First-principles data

Formula  Symmetry  System  Functional  Remark  Result
gaseous Cu(hfac)2⁺  -  triplet, cation of: bis(hexafluoroacetylacetonato)copper  ωB97X-D3(BJ)  a ground state's spin is unsure  Cu partial atomic charge (Hirshfeld) 0.72 e; least positive Hirshfeld charge on one hexafluoroacetylacetonato ligand -0.16 e; most positive Hirshfeld charge on one hexafluoroacetylacetonato ligand 0.43 e; Hirshfeld spin population on the Cu atom 0.69; lowest Hirshfeld spin population on one hexafluoroacetylacetonato ligand 0.26; highest Hirshfeld spin population on one hexafluoroacetylacetonato ligand 1.05
ZnSe (F-43m) with a substitutional phosphorus concentration of 1.4×10²¹ cm⁻³ (6.25% of the selenium sublattice)  -  neutral dopants in a periodic supercell, undoped r2SCAN lattice parameters, without SOC  LAK on r²SCAN geometries  not checked against measurements  energy shift upon doping of the lowest component of the split valence band maximum -0.541 eV; SW of the lowest VBM sublevel 10 %; dopant-induced energy shift of the second-lowest-lying state split from the valence-band edge 0.206 eV; weight of the second-lowest split VBM level in the spectral function 89 %
isolated Pd atom adsorbed on the basal plane of single-layer 1T-ZrS2  -  -  HSE06//r²SCAN+rVV10  the same calculation in r2SCAN+rVV10 missed its lab check on barriers  adatom migration barrier for hopping in the most favourable direction 0.690 eV
HfO2(-111) (monoclinic, fluorinated surface, 18.3 F/nm²)  -  ligand transfer F* + Al(CH3)3 → CH3* + AlF(CH3)2, which hands CH3 to a top Hf atom (originally bonded to 5 F and 3 O; already with 2 CH3 in place of as many F), 1.31 nm² supercell  HSE06-D3(BJ)//r²SCAN+rVV10  r2SCAN+rVV10 missed its lab check on barriers; a higher saddle may lie on the way; a surface atom is also pulled from its site; the barrier may be largely the molecule's release from another site; the saddle covers only part of the step; the starting surface has a lower form; the surface is metastable, as it has a lower form  activation energy from the adsorbed state 0.73 eV; TS energy relative to separated reactants -0.18 eV; reverse activation energy from the adsorbed products 1.24 eV; highest overall barrier between any state and a later state, with the desorption step counted 2.19 eV
initially bare Au(100), after adsorbing 3.0 I per nm²  -  reaction HI(g) → I(surface) + 1/2 H2(g), 1.34 nm² cell  rev-vdW-DF2//r²SCAN+rVV10  r2SCAN+rVV10 missed its lab check  mean energy of reaction for building up this coverage from zero -1.28 eV
a-InZnO (In:Zn = 1:2)  -  Zn atom (bonded to 4 O; 3.76 Å from the defect) at an O vacancy (charge +2; the missing O was bonded to 1 In and 3 Zn; nearest metals Zn at 1.8 Å, In at 2.5 Å, Zn at 2.5 Å, Zn at 2.6 Å and In at 3.3 Å)  LAK on r²SCAN geometries  such values missed their lab check; a learned potential made the glass; includes a lasting rearrangement of the glass  ⁶⁷Zn C_Q 25.1 MHz
trimethylsilylated α-cristobalite SiO2(101) (2.4 OSiMe3/nm², 2.4 OH/nm²)  -  Sn atom (in a molecule with no bond to the surface; bonded to 4 N) of intact adsorbed Sn(NMe2)4, surface concentration Γ = 0.61 nm⁻²  HSE06 ΔSCF on r²SCAN+rVV10 geometries  not checked against measurements; one of several forms of this termination; at best metastable, as a reacted form is lower  ΔEB(Sn 3d5/2) relative to Sn bonded to 4 N in gas-phase TDMASn -0.27 eV
titanium monosilicide  Pnma, orthorhombic  vacancy-mediated cobalt diffusion, Ti-site substitution plus Ti vacancy, b < c < a cell convention  optB86b-vdW on r²SCAN geometries  -  transition-state cobalt magnetic moment 0 μ_B
O2 on clean TiC(100)  -  molecular adsorption, coverage 0.82 nm⁻²  r²SCAN+rVV10  at best metastable, as a reacted form is lower in r2SCAN+rVV10  Bader charge on the adsorbate (net, positive for electron loss) -1.00 e; work function shift upon adsorption 0.70 eV; magnitude of the net Hirshfeld spin moment on the adsorbate 0.00 μ_B
gas-phase formation of PH2SiHCl2 and HCl from SiHCl3 and PH3 by protonolysis  -  -  PW6B95-D3(BJ)//ωB97X-D3(BJ)  the same calculation in ωB97M-V missed its lab check on activation energies  enthalpy barrier at 298 K with respect to the free reactants on the singlet potential energy surface 156.4 kJ/mol
GaN(10-10) clean surface  -  reaction NH3(g) → NH2* + H* (dissociative adsorption; NH2 goes to the Ga atom and H to the N atom) at two top atoms that face each other across a trough (bare Ga and bare N), 1.32 nm² supercell  HSE06-D3(BJ)//r²SCAN+rVV10  not checked against measurements  adsorption energy prior to reaction, negative for binding -1.64 eV; reaction energy from separated reactants to product -1.71 eV
NH-terminated TiN(111) (1 ML of NH on the sites of the next N layer)  -  O atom (bonded to C, and to Ti of the surface; accepting an H bond from O) of intact adsorbed hexafluoroacetylacetone (enol), surface concentration Γ = 1.08 nm⁻²  PBEsol ΔSCF on r²SCAN+rVV10 geometries  its lab check passed, but had no case like this; an idealized termination; a bond of the surface opens  EB(O 1s) (EF = 0, calibrated to one experimental line) 531.68 eV
amorphous InGaZnO_x (In/Ga/Zn molar ratio 1/4/1)  -  O atom (bonded to 1 In, 2 Ga and 1 Zn; 2.39 Å from the defect) at an O vacancy holding two H (charge +2; as one H on metal and a hydroxyl; the missing O was bonded to 1 In, 1 Ga and 1 Zn; nearest metals Ga at 2.1 Å, Zn at 2.2 Å, In at 2.7 Å, Ga at 2.8 Å and Zn at 3.1 Å)  LAK on r²SCAN geometries  such values missed their lab check; a learned potential made the glass  NQCC C_Q for ¹⁷O 1.49 MHz
solid Al2(CH2SiMe3)4(OiPr)2 (CH2SiMe3 has SMILES C[Si](C)(C)[CH2-])  -  molecular solid in P-1, primitive cell of 2 formula units, assumed to pack like the corresponding indium compound  rev-vdW-DF2  -  volumetric mass density 1.042 g/cm3
a-InZnO (In:Zn = 5:1)  -  O atom (neighbours In at 2.11 Å (which has 4 O), In at 2.15 Å (6 O), In at 2.18 Å (5 O), In at 2.38 Å (6 O)), melt-quench model no. 1, without defects, 1 eV smearing, energy calibration from the experimental ZnO peak position  r²SCAN with a full core hole  such values missed their lab check; a learned potential made the glass  X-ray absorption onset E_onset at the O K edge (0.25 Mb criterion) 531.86 eV; center of gravity of the O K-edge absorption from 528 to 548 eV 538.33 eV; X-ray absorption peak energy Ep (O K edge, 1st of 2 peaks) 534.0 eV; E_peak (O K-edge XAS, 2nd of 2 peaks) 536.5 eV
single Zr adatom at an A step (with a square microfacet) of Re(0001)  -  -  transition-state theory on r²SCAN+rVV10  this method missed its lab check on barriers; only a scale, as the barrier is under 3 kT  terrace hopping rate per path at 250 °C 1.1e+11 s⁻¹; terrace hopping rate per path at 400 °C 2e+11 s⁻¹